H-covered Ru(0001) (θ = 1 ML, fcc sites), surface Ru atom (bonded to 2 H and 9 Ru, and to Br of the adsorbate; level with the adsorbate-free surface's top heavy atom; one of 3 alike) beside adsorbed atomic Br, adsorption density 0.99 nm⁻² by PBEsol ΔSCF on r2SCAN+rVV10 geometries (remark: a bond of the surface opens) => core-level Ru 3d5/2 binding energy (from the Fermi level, calibrated to one measured line) 279.85 eV, core-level Ru 3d5/2 binding-energy shift (relative to the substrate's own line) -0.15 eV
bare RuAl (110) substrate, surface Ru atom (bonded to 6 Al and 4 Ru, and to Cl of the adsorbate; level with the adsorbate-free surface's top heavy atom; one of 2 alike) beside reacted InCl3 (split into ClIn (on Ru) and 2 × Cl (on Al and Ru)), adsorption density 1.00 nm⁻² by PBEsol ΔSCF on r2SCAN+rVV10 geometries (remark: its lab check passed, but had no case like this; its calibration, in a metal, may not carry over; other products may be lower) => core-level Ru 3d5/2 binding energy (from the Fermi level, calibrated to one measured line) 278.68 eV